- amorphous SiO₂ with 4.1 OH/nm², band of the O-H stretch of hydrogen-bonded OH bonded to Si (one mode per cell) at the reacting site after the step O-H* + (O)2MoCl3* → (O)3MoCl2* + HCl (earlier: MoCl5 binds at O-H and loses Cl as HCl, then the grafted group loses Cl as HCl to another O-H), computational cell 1.5 nm² in area: DFT (PBEsol) (remark: not checked against measurements; one small patch, and a learned potential made the glass; the product may have lower forms) absolute IR intensity A per cell (E-field perpendicular to the surface) 12 km/mol
- otherwise H-terminated Si(001)-2×1, band of the antisymmetric Ge-H stretch of GeH3 bonded to Sn (2 modes per cell) at the reacting site after the step Ge2H6(g) → GeH3* + GeH3* (at the two atoms of one dimer (bare Si and bare Sn)), computational cell 2.4 nm² in area: r2SCAN+rVV10 (remark: not checked against measurements; the product may have lower forms) absolute IR intensity A per cell (E-field perpendicular to the surface) 11 km/mol